DFT results

GGA-PBEsol run on AgCs₄I₃ in Cmmm, substitutional selenium on the iodine site (SeI) (site 2 of 2), 1 out of 12 finished: substitution energy = 2.5 eV
GGA-PBEsol run on NaTcCl6 in R-3m finished: density of states within about 0.4 eV of the Fermi energy = 0.988 states/eV per atom
mBEEF run on MgY3Sc3Se8 in R-3m, neutral H interstitial, 30-atom cell finished: density of states within about 0.4 eV of the Fermi energy = 0.301 states/eV per atom
HSE run on La3Au2Ag3 in P-62m, (10-10) surface, 6.4 Å film (remark: doubtful) finished: density of states within about 0.2 eV of the Fermi energy = 0.552 states/eV per atom
GGA-PBEsol run on Al₂Zn₄Sc₃(0 1 0) slab in C2/m, 8.6 Å thick film finished: workfunction = 4.2 eV
mBEEF run on AuAg2 in I4/mmm, neutral Ag-on-Au antisite, 27-atom cell, Au-rich (remark: doubtful: it includes the strain energy of another functional's geometry) finished: formation enthalpy = 0.2 eV
DFT-LDA run on BaKSb in F4̄3m finished: CBM effective mass = 0.22 m_0
HSE run on Ga₄NAs₃ in Amm2, neutral gallium vacancy defect (VGa) (next to 2 N), supercell size: 32 atoms, reference: pure elements (remark: doubtful: it includes the strain energy of another functional's geometry) finished: formation enthalpy = 2.2 eV
GGA-PBEsol run on Zn₃Cd₂Se₂Te₃ in Cm finished: heat of formation = -0.5 eV per atom
OFR2 run on D022 niobium trialuminide in I4/mmm, substitutional lanthanum on the niobium site (LaNb), 1 out of 9 finished: density of states within about 0.4 eV of the Fermi energy = 0.232 states/eV per atom
TM run on Al₈V₄Sc in I4/mmm, substitutional silicon on the aluminum site (Si_Al) (10-fold site), 1 out of 16 (remark: doubtful: it includes the strain energy of another functional's geometry) finished: substitution energy = -0.7 eV
rev-vdW-DF2 run on Rb2NaMnH6 in P-3m1 (remark: doubtful: it includes the strain energy of another functional's geometry) finished: heat of formation = -0.1 eV per atom